Simulation summary

compound, space group, case, method, remark, result, expt.
tetragonal CrAlSbO6, P42nm, -, r2SCAN+U, -, vibrational Helmholtz free energy at 50 K 82 meV per atom; vibrational Helmholtz free energy at 100 K 81 meV per atom; vibrational Helmholtz free energy at 200 K 76 meV per atom; vibrational Helmholtz free energy at 298 K 65 meV per atom; vibrational Helmholtz free energy at 600 K -2 meV per atom; vibrational Helmholtz free energy at 1000 K -143 meV per atom, -
TbAsO4, I41/amd, electrons, r2SCAN with spin–orbit coupling, -, peak thermoelectric power factor per relaxation time at 300 K 2.8 ×10¹⁰ W/(m K² s); peak thermoelectric power factor per relaxation time at 600 K 7.7 ×10¹⁰ W/(m K² s); peak thermoelectric power factor per relaxation time at 900 K 14 ×10¹⁰ W/(m K² s), -
monoclinic PtCuAgO4, C2/m, -, DFT (r2SCAN), -, E_form -0.55 eV per atom, -
Sr2Mg3Pd2, C2/m, -, DFT (r2SCAN), -, highest phonon energy ħω_max 32 meV, -
monoclinic CoF3, C2/c, -, hybrid DFT (HSE06), -, high-frequency dielectric constant 2.94; real part of the refractive index 1.71; Δn 0.067; reflectance R (hν < Eg) 0.069; electronic polarisability 4.49 Å³ per formula unit, "CoF3 (R-3c): refractive index 1.726 (at 589 nm, along c)"
triclinic Zr3La4O12, P-1, T/K = 300, DFT (r2SCAN), -, ω at 50% κph accumulation 55 1/cm; ω at 90% κph accumulation 156 1/cm, -
rhombohedral IrLa6O12, R-3, T/K = 300, DFT (r2SCAN), -, κph ∥ a 3.7 W/m-K; LTC along the b-axis 3.7 W/m-K; κ_lat (c axis) 4.7 W/m-K, -
hexagonal Ge3Sb2O9, P63/m, -, r2SCAN+rVV10, -, energy above the convex hull 54 meV per atom; cohesive energy (E_coh) 4.79 eV per atom; calculated density 4.88 g/cm³; formation enthalpy with spin-orbit coupling -1.681 eV per atom, -
Ba2MoO3F4, Cc, electrons, r2SCAN with spin–orbit coupling, -, Seebeck coefficient at 600 K and a carrier concentration of 1e+18 cm⁻³ -759 μV K⁻¹; Seebeck coefficient at 600 K and a carrier concentration of 1e+19 cm⁻³ -560 μV K⁻¹; Seebeck coefficient at 600 K and a carrier concentration of 1e+20 cm⁻³ -362 μV K⁻¹; Seebeck coefficient at 600 K and a carrier concentration of 1e+21 cm⁻³ -165 μV K⁻¹, -
monoclinic La4N2Se2S, C2/m, n-type conduction, r2SCAN with spin–orbit coupling, "The undoped crystal's own electrons and holes change the coefficient by 10 μV/K or more up to 10¹⁸ per cm³ at 900 K, and the second set's often at heavier doping and lower temperature too. Those values hang on the gap, and on giving electrons and holes the same relaxation time. r2SCAN usually makes a gap too narrow. HSE06 gives these bands a gap of 1.62 eV", peak thermoelectric power factor per relaxation time at 300 K 9.0 ×10¹⁰ W/(m K² s); peak thermoelectric power factor per relaxation time at 600 K 18 ×10¹⁰ W/(m K² s); peak thermoelectric power factor per relaxation time at 900 K 24 ×10¹⁰ W/(m K² s), -
CsLuCdTe3, Cmcm, -, r2SCAN with spin–orbit coupling, -, intrinsic thermopower at 900 K -89 μV K⁻¹, -
SrV6O11, Cc, -, r2SCAN+U, -, rms vibrational amplitude of Sr in the a direction at 298 K 0.099 Å; square root of the b-axis mean-square displacement of Sr at 298 K 0.089 Å; root-mean-square displacement of strontium along the c axis at 298 K 0.090 Å; rms vibrational amplitude of V in the a direction at 298 K 0.061 Å; square root of the b-axis mean-square displacement of V at 298 K 0.061 Å; root-mean-square displacement of vanadium along the c axis at 298 K 0.065 Å, -
orthorhombic AgYBaTe3, Cmcm, -, r2SCAN+rVV10 and r2SCAN, -, average ħω_LO 19 meV, -
tetragonal SnCrAsO6, P42nm, -, r2SCAN+U and HSE06, -, static dielectric constant 11.9, -
monoclinic Sb2SeS2, C2/m, n-type conduction, r2SCAN with spin–orbit coupling, "The undoped crystal's own electrons and holes change the coefficient by 10 μV/K or more up to 10¹⁸ per cm³ at 900 K, and the second set's often at heavier doping and lower temperature too. Those values hang on the gap, and on giving electrons and holes the same relaxation time. r2SCAN usually makes a gap too narrow. HSE06 gives these bands a gap of 1.36 eV", Seebeck coefficient at 900 K and a carrier concentration of 1e+18 cm⁻³ -595 μV K⁻¹; Seebeck coefficient at 900 K and a carrier concentration of 1e+19 cm⁻³ -432 μV K⁻¹; Seebeck coefficient at 900 K and a carrier concentration of 1e+20 cm⁻³ -238 μV K⁻¹; Seebeck coefficient at 900 K and a carrier concentration of 1e+21 cm⁻³ -69 μV K⁻¹, -
tetragonal WBaO4, -, -, DFT (r2SCAN), -, highest polar LO phonon frequency 901 1/cm, -